elementary step CHCHCCH* + * → CHCHCC* + H* on Ru(10-15) | r²SCAN+rVV10//rev-vdW-DF2 (remark: not checked against measurements) | ΔE<sub>rxn</sub> (species adsorbed separately) -0.32 eV
the reaction H2* → 2 H* on Mo(110) precovered with 7.1 CO per nm², 1.12 nm² cell | optB88-vdW//rev-vdW-DF2 (remark: not checked against measurements) | ΔE<sub>rxn</sub> (species adsorbed separately) -0.79 eV